DFT results

According to AM05, a neutral nitrogen vacancy in Al3BN2P2 (P-4m2) (supercell of 64 atoms) has a net μ_spin per cell of 0.962 μ_B and a maximum atom-resolved spin moment of 0.158 μ_B.

According to r²SCAN, a neutral native oxygen interstitial in Ca3CuRhO6 (C2/c) (supercell of 44 atoms) (remark: doubtful: the moment doesn't fit the electron count, so bands are partly filled on this k-mesh) has a net μ_spin per cell of 7.583 μ_B and a maximum atom-resolved spin moment of 0.628 μ_B.

At the SCAN+rVV10 level, a cobalt dopant on a copper site (site 6 of 6) in Cu11Sb3 (Pm) (1 out of 22) (remark: doubtful) shows a net μ_spin per cell of 1.9 μ_B.

According to HSE06, a neutral copper vacancy in Li2Cu2TiS4 (I-42m) (supercell of 36 atoms) (remark: doubtful) has a net μ_spin per cell of 0.500 μ_B and a maximum atom-resolved spin moment of 0.050 μ_B.

According to r2SCAN+rVV10, Fe substituting for Mo (site 2 of 2) in Zn3Mo2O9 (P21/m) (1 in 4) has a net μ_spin per cell of 2 μ_B and a maximum atom-resolved spin moment of 1.356 μ_B.

According to LDA, a neutral barium vacancy (site 3 of 3) in Ba4SeTe3 (Pmmm) (supercell of 32 atoms) (remark: doubtful) has a net μ_spin per cell of 0.015 μ_B.

According to HSE06, a tantalum dopant on a vanadium site (site 2 of 3) in V5S8 (pentavanadium octasulfide) (C2/m) (1 out of 10) (remark: doubtful: the cells may be in different spin or electronic states, so their differences needn't come from the stated change) has a net μ_spin per cell of 18 μ_B.

According to r²SCAN, Ge substituting for As in AuAsS4 (P-1) (16.7% Ge) (remark: doubtful) has a net μ_spin per cell of 0.252 μ_B and a maximum atom-resolved spin moment of 0.064 μ_B.